TASK gives missing In atom near the interface of amorphous HfO2 with amorphous In2O3 (at a depth of 3.0 Å in amorphous In2O3 from interface 1) (remark: one site in one model; the glass itself may hold the carrier; includes a wider rearrangement of the stack; the same calculation in HSE06 missed its lab check) a Fermi level above the amorphous In2O3 VBM at which charge states +1 and -1 have equal formation energy of 0.93 eV and a Fermi level above the amorphous In2O3 VBM at which charge states -1 and -3 have equal formation energy of 1.21 eV.